First-principles data

| Crystal | Case | Method | Bismuth Bader net charge at a total defect charge of +1 [e] | Bismuth Bader net charge at a total defect charge of 0 [e] | Bismuth Bader net charge at a total defect charge of -1 [e] |
|---|---|---|---|---|---|
| TeZn | substitutional Bi impurity at the Te site | r²SCAN+rVV10 | -0.17 | -0.33 | -0.48 |